DFT results

At the HSE06 hybrid DFT level, MnN2Cl2 [C2/m] shows a computed Eg of 5.2 eV.